{"formula": "Ba2GaSbN", "sg": "P21/m", "xc": "r²SCAN+rVV10", "width of hyperbolic range [eV]": 0.33, "mean interband ε2 from 800 to 2500 nm": 5.2}
{"formula": "SrPdGa", "sg": "P-6m2", "xc": "r2SCAN", "width of hyperbolic range [eV]": 0.04, "mean interband ε2 from 800 to 2500 nm": 17}
{"formula": "La₃Ag₂Ga₉", "sg": "Immm", "xc": "r2SCAN", "width of hyperbolic range [eV]": 0.00, "mean interband ε2 from 800 to 2500 nm": 44}
{"formula": "HfCoAs₂", "sg": "P4/nmm", "xc": "r2SCAN", "width of hyperbolic range [eV]": 0.00, "mean interband ε2 from 800 to 2500 nm": 43}
{"formula": "Zr₂Au₄Zn₃", "sg": "C2/m", "xc": "r2SCAN", "width of hyperbolic range [eV]": 0.00, "mean interband ε2 from 800 to 2500 nm": 33}
{"formula": "Hf₄Zn₃In", "sg": "Pmmm", "xc": "r2SCAN", "width of hyperbolic range [eV]": 0.00, "mean interband ε2 from 800 to 2500 nm": 36}
{"formula": "La₂Ni₂Si", "sg": "Immm", "xc": "r2SCAN", "width of hyperbolic range [eV]": 0.00, "mean interband ε2 from 800 to 2500 nm": 35}
{"formula": "Y3PdPtAgIn3", "sg": "P-6", "xc": "r2SCAN", "width of hyperbolic range [eV]": 0.00, "mean interband ε2 from 800 to 2500 nm": 26}
{"formula": "Y₄Mg₃Cu₂", "sg": "C2/m", "xc": "r2SCAN", "width of hyperbolic range [eV]": 0.00, "mean interband ε2 from 800 to 2500 nm": 39}
{"formula": "Ba₂NiRhIn₆", "sg": "R-3m", "xc": "r2SCAN", "width of hyperbolic range [eV]": 0.00, "mean interband ε2 from 800 to 2500 nm": 37}
{"formula": "Sr₂Pd₃Sn", "sg": "R-3m", "xc": "r2SCAN", "width of hyperbolic range [eV]": 0.00, "mean interband ε2 from 800 to 2500 nm": 36}
{"formula": "Mg₃In₂Bi", "sg": "P4/mmm", "xc": "r2SCAN", "width of hyperbolic range [eV]": 0.00, "mean interband ε2 from 800 to 2500 nm": 37}
{"formula": "Ta₄Nb₃Mo₄", "sg": "C2/m", "xc": "r2SCAN", "width of hyperbolic range [eV]": 0.00, "mean interband ε2 from 800 to 2500 nm": 41}
{"formula": "Mg₆IrZn", "sg": "I4/mmm", "xc": "r2SCAN", "width of hyperbolic range [eV]": 0.00, "mean interband ε2 from 800 to 2500 nm": 44}
{"formula": "Sc₂Ga₃Sn₃", "sg": "Pmmm", "xc": "r2SCAN", "width of hyperbolic range [eV]": 0.00, "mean interband ε2 from 800 to 2500 nm": 55}
{"formula": "Hf3PdN", "sg": "Cmcm", "xc": "r2SCAN", "width of hyperbolic range [eV]": 0.00, "mean interband ε2 from 800 to 2500 nm": 32}
{"formula": "Y₅SbSe₅", "sg": "C2/m", "xc": "r²SCAN+rVV10", "width of hyperbolic range [eV]": 0.00, "mean interband ε2 from 800 to 2500 nm": 4.7}
{"formula": "TiV3C2As2", "sg": "P3m1", "xc": "r2SCAN", "width of hyperbolic range [eV]": 0.00, "mean interband ε2 from 800 to 2500 nm": 44}
{"formula": "Sr₂SnBiN", "sg": "P4/mmm", "xc": "r²SCAN+rVV10", "width of hyperbolic range [eV]": 0.00, "mean interband ε2 from 800 to 2500 nm": 27}
{"formula": "La₂RuCu₃", "sg": "Cm", "xc": "r2SCAN", "width of hyperbolic range [eV]": 0.00, "mean interband ε2 from 800 to 2500 nm": 47}
{"formula": "Y₂Cu₄GaAl₃", "sg": "P-4m2", "xc": "r2SCAN", "width of hyperbolic range [eV]": 0.00, "mean interband ε2 from 800 to 2500 nm": 29}
{"formula": "BaMg₂Au", "sg": "Cmcm", "xc": "r2SCAN", "width of hyperbolic range [eV]": 0.00, "mean interband ε2 from 800 to 2500 nm": 33}
{"formula": "Ag₅Zn₄In", "sg": "P4/mmm", "xc": "r2SCAN", "width of hyperbolic range [eV]": 0.00, "mean interband ε2 from 800 to 2500 nm": 22}
{"formula": "TiNbMoRh", "sg": "P4mm", "xc": "r2SCAN", "width of hyperbolic range [eV]": 0.00, "mean interband ε2 from 800 to 2500 nm": 61}